At the transition-state theory on r²SCAN-D4//PBE0-D3(BJ) level, the gas-phase reaction TaEt5 + HF → TaEt4F + C2H6 (remark: not checked against measurements; the reactants first form a complex; the barrier from the reactants' complex may be much higher) shows a log10 of the reaction frequency per molecule (s⁻¹) in 100 Pa of co-reactant at 200 °C of 4.1, a log10 of the reaction frequency per molecule (s⁻¹) in 100 Pa of co-reactant at 300 °C of 3.7 and a log10 of the reaction frequency per molecule (s⁻¹) in 100 Pa of co-reactant at 400 °C of 3.5.
At the RPBE ΔSCF on r²SCAN+rVV10 geometries level, a Cl atom (bonded to B, and to Al of the surface; one of 2 alike) of intact adsorbed BCl3 on pristine aluminum (111) substrate (surface coverage 0.91 nm⁻²) (remark: its lab check passed, but had no case like this) shows a Cl 2p3/2 core-level binding energy (CLBE, Fermi-level reference, aligned to one measured peak) of 199.42 eV.
According to DFT-HSE06, one F atom replacing one O atom in amorphous In-Ga-Zn oxide (In:Ga:Zn atomic ratio 1:3:2) (on the oxygen site formerly bound to gallium at 1.85 Å, indium at 2.06 and 2.12 Å and zinc at 2.47 Å) (remark: a learned potential made the glass; not checked against measurements; one site in one model) has a ΔE for filling V_O with ½F$_2$ (q = 0 → +1, E$_F$ = E$_{CBM}$, negative if favorable) of -3.53 eV and a ΔE for filling V_O with ½F$_2$ (q = +2 → +1, E$_F$ = E$_{CBM}$, negative if favorable) of -4.71 eV.
According to ωB97M-V//ωB97X-D3(BJ), the gas-phase ion-pair formation e⁻ + TeH(iPr) → Te(iPr)⁺ + H⁻ + e⁻ (remark: not checked against measurements) has a 0 K thermochemical limit for the reaction of 10.03 eV.